Calculated properties

| Formula | System | Method | Remark | Result |
|---|---|---|---|---|
| SiMe3Cl adsorbed on bare α-Al2O3(1-102) | coverage 0.82 per nm², intact | r2SCAN+rVV10 | at best metastable, as a reacted form is lower in r2SCAN+rVV10 | deformation energy of the substrate 0.11 eV; energy cost of distorting the adsorbate from its free geometry to its adsorbed geometry 0.12 eV; adsorbate-surface interaction energy E_int at the adsorbed geometry -1.14 eV; E_ads,nl (nonlocal dispersion part of the adsorption energy) -0.41 eV |
| H2O2 adsorbed on hydroxylated m-HfO2(001), 7.6 bridging OH nm⁻² | not dissociated, surface concentration 0.95E14 cm-2 | r2SCAN+rVV10 | - | deformation energy of the substrate 0.33 eV; energy cost of distorting the adsorbate from its free geometry to its adsorbed geometry 0.15 eV; adsorbate-surface interaction energy E_int at the adsorbed geometry -1.77 eV; E_ads,nl (nonlocal dispersion part of the adsorption energy) -0.20 eV; ΔZPE of adsorption 0.07 eV; top harmonic vibrational wavenumber of the adsorbate 3732 1/cm |
| SiH2(NEt2)2 adsorbed on hydroxylated bixbyite In2O3(111), with 3.4 bridging OH per nm² | not dissociated, surface concentration 0.56E14 cm-2 | r2SCAN+rVV10 | at best metastable, as a reacted form is lower in r2SCAN+rVV10; a bond of the surface opens | deformation energy of the substrate 0.91 eV; energy cost of distorting the adsorbate from its free geometry to its adsorbed geometry 1.93 eV; adsorbate-surface interaction energy E_int at the adsorbed geometry -4.55 eV; E_ads,nl (nonlocal dispersion part of the adsorption energy) -0.81 eV |
| GeH4 adsorbed on monolayer WS2 (freestanding) | not dissociated, surface concentration 0.72E14 cm-2 | r2SCAN+rVV10 | - | deformation energy of the substrate 0.00 eV; energy cost of distorting the adsorbate from its free geometry to its adsorbed geometry 0.00 eV; adsorbate-surface interaction energy E_int at the adsorbed geometry -0.18 eV; E_ads,nl (nonlocal dispersion part of the adsorption energy) -0.14 eV; ΔZPE of adsorption 0.02 eV; top harmonic vibrational wavenumber of the adsorbate 2164 1/cm |
| CF4 on fluorinated bixbyite Y2O3(111) (3.1 bridging F/nm²) | not dissociated, surface concentration 0.52E14 cm-2 | r2SCAN+rVV10 | - | deformation energy of the substrate 0.00 eV; energy cost of distorting the adsorbate from its free geometry to its adsorbed geometry 0.01 eV; adsorbate-surface interaction energy E_int at the adsorbed geometry -0.47 eV; E_ads,nl (nonlocal dispersion part of the adsorption energy) -0.22 eV; ΔZPE of adsorption 0.02 eV; top harmonic vibrational wavenumber of the adsorbate 1291 1/cm |
| otherwise bare (001) surface of tetragonal β-Mo2N-type W2N with adsorbed CF2 | not dissociated, surface concentration 0.68E14 cm-2 | r2SCAN+rVV10 | the surface is metastable, as it has a lower form; at best metastable, as a reacted form is lower in r2SCAN+rVV10 | deformation energy of the substrate 0.25 eV; energy cost of distorting the adsorbate from its free geometry to its adsorbed geometry 0.04 eV; adsorbate-surface interaction energy E_int at the adsorbed geometry -3.38 eV; E_ads,nl (nonlocal dispersion part of the adsorption energy) -0.18 eV; ΔZPE of adsorption 0.07 eV; top harmonic vibrational wavenumber of the adsorbate 1160 1/cm |
| CH4 adsorbed on Co(0001), with a full layer of H in fcc hollows | coverage 1.19 per nm², intact | r2SCAN+rVV10 | - | deformation energy of the substrate 0.00 eV; energy cost of distorting the adsorbate from its free geometry to its adsorbed geometry 0.00 eV; adsorbate-surface interaction energy E_int at the adsorbed geometry -0.14 eV; E_ads,nl (nonlocal dispersion part of the adsorption energy) -0.10 eV; ΔZPE of adsorption 0.02 eV; top harmonic vibrational wavenumber of the adsorbate 3145 1/cm |
| GaMe3 adsorbed on amorphous Ta2O5 with 4.7 OH per nm² | not dissociated, surface concentration 0.79E14 cm-2 | r2SCAN+rVV10 | one small patch, and a learned potential made the glass; the surface is metastable, as it has a lower form | deformation energy of the substrate 0.38 eV; energy cost of distorting the adsorbate from its free geometry to its adsorbed geometry 0.25 eV; adsorbate-surface interaction energy E_int at the adsorbed geometry -1.83 eV; E_ads,nl (nonlocal dispersion part of the adsorption energy) -0.40 eV |
| AlMe2(OiPr) adsorbed on bare GaN(10-10) | not dissociated, surface concentration 1.01E14 cm-2 | r2SCAN+rVV10 | at best metastable, as a reacted form is lower in r2SCAN+rVV10 | deformation energy of the substrate 0.47 eV; energy cost of distorting the adsorbate from its free geometry to its adsorbed geometry 1.20 eV; adsorbate-surface interaction energy E_int at the adsorbed geometry -5.18 eV; E_ads,nl (nonlocal dispersion part of the adsorption energy) -0.58 eV |
| HNMe2 adsorbed on bare Re(0001) | coverage 0.95 per nm², intact | r2SCAN+rVV10 | - | deformation energy of the substrate 0.10 eV; energy cost of distorting the adsorbate from its free geometry to its adsorbed geometry 0.03 eV; adsorbate-surface interaction energy E_int at the adsorbed geometry -1.65 eV; E_ads,nl (nonlocal dispersion part of the adsorption energy) -0.40 eV |
| ZrCl4 on fluorinated anatase TiO2(001) (4.7 terminal F/nm²) | not dissociated, surface concentration 0.78E14 cm-2 | r2SCAN+rVV10 | the real surface's reconstruction is left out | deformation energy of the substrate 3.75 eV; energy cost of distorting the adsorbate from its free geometry to its adsorbed geometry 4.67 eV; adsorbate-surface interaction energy E_int at the adsorbed geometry -10.61 eV; E_ads,nl (nonlocal dispersion part of the adsorption energy) -0.86 eV; ΔZPE of adsorption 0.06 eV; top harmonic vibrational wavenumber of the adsorbate 357 1/cm |
| CO on the pristine SrO-terminated (001) surface of tetragonal SrTiO3 | not dissociated, surface concentration 0.83E14 cm-2 | r2SCAN+rVV10 | the real surface's reconstruction is left out; a bond of the surface opens | deformation energy of the substrate 2.98 eV; energy cost of distorting the adsorbate from its free geometry to its adsorbed geometry 1.09 eV; adsorbate-surface interaction energy E_int at the adsorbed geometry -5.25 eV; E_ads,nl (nonlocal dispersion part of the adsorption energy) -0.13 eV; ΔZPE of adsorption 0.09 eV; top harmonic vibrational wavenumber of the adsorbate 1373 1/cm |
| Ta(NtBu)(NEt2)3 adsorbed on Si(111), with one Cl on each top Si atom | not dissociated, surface concentration 0.65E14 cm-2 | r2SCAN+rVV10 | the gap nearly closes, so it's sensitive to the cell and method | deformation energy of the substrate 0.01 eV; energy cost of distorting the adsorbate from its free geometry to its adsorbed geometry 0.04 eV; adsorbate-surface interaction energy E_int at the adsorbed geometry -0.81 eV; E_ads,nl (nonlocal dispersion part of the adsorption energy) -0.67 eV |
| CF2 on unpassivated, bare Ag(111) | not dissociated, surface concentration 0.87E14 cm-2 | r2SCAN+rVV10 | - | deformation energy of the substrate 0.06 eV; energy cost of distorting the adsorbate from its free geometry to its adsorbed geometry 0.05 eV; adsorbate-surface interaction energy E_int at the adsorbed geometry -1.11 eV; E_ads,nl (nonlocal dispersion part of the adsorption energy) -0.21 eV; ΔZPE of adsorption 0.04 eV; top harmonic vibrational wavenumber of the adsorbate 1046 1/cm |
| MeOH adsorbed on fluorinated MgO(111), with 13.1 bridging F per nm² | not dissociated, surface concentration 1.09E14 cm-2 | r2SCAN+rVV10 | - | deformation energy of the substrate 0.03 eV; energy cost of distorting the adsorbate from its free geometry to its adsorbed geometry 0.00 eV; adsorbate-surface interaction energy E_int at the adsorbed geometry -0.25 eV; E_ads,nl (nonlocal dispersion part of the adsorption energy) -0.13 eV; ΔZPE of adsorption 0.03 eV; top harmonic vibrational wavenumber of the adsorbate 3818 1/cm |
| ZrCl4 on AlN(0001) with F:top-Al = 3:4 | not dissociated, surface concentration 1.00E14 cm-2 | r2SCAN+rVV10 | the slab has an unscreened polarization field; a bond of the surface opens | deformation energy of the substrate 1.62 eV; energy cost of distorting the adsorbate from its free geometry to its adsorbed geometry 1.31 eV; adsorbate-surface interaction energy E_int at the adsorbed geometry -6.38 eV; E_ads,nl (nonlocal dispersion part of the adsorption energy) -0.50 eV; ΔZPE of adsorption 0.04 eV; top harmonic vibrational wavenumber of the adsorbate 428 1/cm |
| SiH3(NiPr2) adsorbed on Ge(100)-(2×1), with one OH and one H on each dimer, and every OH on the same side of the row | coverage 0.78 per nm², intact | r2SCAN+rVV10 | at best metastable, as a reacted form is lower in r2SCAN+rVV10 | deformation energy of the substrate 0.09 eV; energy cost of distorting the adsorbate from its free geometry to its adsorbed geometry 0.06 eV; adsorbate-surface interaction energy E_int at the adsorbed geometry -0.90 eV; E_ads,nl (nonlocal dispersion part of the adsorption energy) -0.44 eV |
| H2O2 adsorbed on W(110), with half a layer of O in threefold hollows (2×1) | coverage 0.88 per nm², intact | r2SCAN+rVV10 | at best metastable, as a reacted form is lower in r2SCAN+rVV10 | deformation energy of the substrate 0.12 eV; energy cost of distorting the adsorbate from its free geometry to its adsorbed geometry 0.05 eV; adsorbate-surface interaction energy E_int at the adsorbed geometry -1.07 eV; E_ads,nl (nonlocal dispersion part of the adsorption energy) -0.26 eV; ΔZPE of adsorption 0.06 eV; top harmonic vibrational wavenumber of the adsorbate 3592 1/cm |
| clean InP(110) with adsorbed GeH4 | not dissociated, surface concentration 0.68E14 cm-2 | r2SCAN+rVV10 | - | deformation energy of the substrate 0.01 eV; energy cost of distorting the adsorbate from its free geometry to its adsorbed geometry 0.02 eV; adsorbate-surface interaction energy E_int at the adsorbed geometry -0.40 eV; E_ads,nl (nonlocal dispersion part of the adsorption energy) -0.16 eV; ΔZPE of adsorption 0.02 eV; top harmonic vibrational wavenumber of the adsorbate 2191 1/cm |
| ZnEt2 adsorbed on bare GaP(110) | coverage 0.80 per nm², intact | r2SCAN+rVV10 | at best metastable, as a reacted form is lower in r2SCAN+rVV10 | deformation energy of the substrate 0.49 eV; energy cost of distorting the adsorbate from its free geometry to its adsorbed geometry 1.33 eV; adsorbate-surface interaction energy E_int at the adsorbed geometry -2.98 eV; E_ads,nl (nonlocal dispersion part of the adsorption energy) -0.48 eV |
| zinc-blende ZnS(110) with one H2S per top-layer Zn, one in three split into SH and H, with adsorbed O2 | not dissociated, surface concentration 0.82E14 cm-2 | r2SCAN+rVV10 | at best metastable, as a reacted form is lower in r2SCAN+rVV10 | deformation energy of the substrate 0.00 eV; energy cost of distorting the adsorbate from its free geometry to its adsorbed geometry 0.00 eV; adsorbate-surface interaction energy E_int at the adsorbed geometry -0.16 eV; E_ads,nl (nonlocal dispersion part of the adsorption energy) -0.10 eV; ΔZPE of adsorption 0.01 eV; top harmonic vibrational wavenumber of the adsorbate 1607 1/cm |
| NiCp2 adsorbed on bare RuAl(110) | not dissociated, surface concentration 1.00E14 cm-2 | r2SCAN+rVV10 | partly dissociated, with a bond stretched by over 18% | deformation energy of the substrate 0.48 eV; energy cost of distorting the adsorbate from its free geometry to its adsorbed geometry 5.06 eV; adsorbate-surface interaction energy E_int at the adsorbed geometry -9.00 eV |
| C2H6 on hydroxyl-covered β-Ga2O3(010), terminal OH density 5.8 nm⁻², bridging OH density 5.8 nm⁻² | not dissociated, surface concentration 0.73E14 cm-2 | r2SCAN+rVV10 | - | deformation energy of the substrate 0.00 eV; energy cost of distorting the adsorbate from its free geometry to its adsorbed geometry 0.00 eV; adsorbate-surface interaction energy E_int at the adsorbed geometry -0.35 eV; E_ads,nl (nonlocal dispersion part of the adsorption energy) -0.19 eV |
| Zr(NEtMe)4 adsorbed on bare In0.5Ga0.5As(110) | not dissociated, surface concentration 0.51E14 cm-2 | r2SCAN+rVV10 | the alloy is an ordered stand-in | deformation energy of the substrate 0.72 eV; energy cost of distorting the adsorbate from its free geometry to its adsorbed geometry 1.42 eV; adsorbate-surface interaction energy E_int at the adsorbed geometry -4.18 eV; E_ads,nl (nonlocal dispersion part of the adsorption energy) -0.94 eV |
| hexamethyldisilazane on bare palladium (111) | not dissociated, surface concentration 0.95E14 cm-2 | r2SCAN+rVV10 | - | deformation energy of the substrate 0.00 eV; energy cost of distorting the adsorbate from its free geometry to its adsorbed geometry 0.12 eV; adsorbate-surface interaction energy E_int at the adsorbed geometry -1.36 eV; E_ads,nl (nonlocal dispersion part of the adsorption energy) -0.76 eV |
| CH4 adsorbed on bare TiC(100) | coverage 0.82 per nm², intact | r2SCAN+rVV10 | - | deformation energy of the substrate 0.00 eV; energy cost of distorting the adsorbate from its free geometry to its adsorbed geometry 0.00 eV; adsorbate-surface interaction energy E_int at the adsorbed geometry -0.19 eV; E_ads,nl (nonlocal dispersion part of the adsorption energy) -0.12 eV; ΔZPE of adsorption 0.03 eV; top harmonic vibrational wavenumber of the adsorbate 3147 1/cm |
| Si2Cl6 on α-cristobalite SiO2 (101) with 4.9 F per square nanometre | not dissociated, surface concentration 0.61E14 cm-2 | r2SCAN+rVV10 | - | deformation energy of the substrate 0.00 eV; energy cost of distorting the adsorbate from its free geometry to its adsorbed geometry 0.08 eV; adsorbate-surface interaction energy E_int at the adsorbed geometry -0.57 eV; E_ads,nl (nonlocal dispersion part of the adsorption energy) -0.39 eV |
| CO2 on the bare (110) surface of rutile SnO2 | not dissociated, surface concentration 0.78E14 cm-2 | r2SCAN+rVV10 | - | deformation energy of the substrate 0.92 eV; energy cost of distorting the adsorbate from its free geometry to its adsorbed geometry 2.59 eV; adsorbate-surface interaction energy E_int at the adsorbed geometry -4.31 eV; E_ads,nl (nonlocal dispersion part of the adsorption energy) -0.22 eV; ΔZPE of adsorption 0.05 eV; top harmonic vibrational wavenumber of the adsorbate 1857 1/cm |
| Cl2 adsorbed on bare hexagonal La2O3(0001) | not dissociated, surface concentration 0.83E14 cm-2 | r2SCAN+rVV10 | partly dissociated, with a bond stretched by over 18% | deformation energy of the substrate 1.22 eV; energy cost of distorting the adsorbate from its free geometry to its adsorbed geometry 1.30 eV; adsorbate-surface interaction energy E_int at the adsorbed geometry -3.75 eV; E_ads,nl (nonlocal dispersion part of the adsorption energy) -0.24 eV; ΔZPE of adsorption 0.03 eV; top harmonic vibrational wavenumber of the adsorbate 502 1/cm |